RPBE on rescaled r2SCAN geometries predicts that cleavage along a (111) plane doped with Be at Ir sites in cubic iridium (Ir) (space group Fm-3m, no. 225) (3.91 Be per nm² or 1 per 4 primitive cells of the plane, neutral cell, cut between atomic planes 2.22 Å apart) (remark: the same calculation in r2SCAN missed its lab check) has a relaxed ΔW_sep per Be atom (bulk-to-surface E_seg, negative if embrittling) of 0.23 eV and a change in relaxed work of separation ΔW_sep/W_sep,0 relative to the pure crystal of 3.3 %.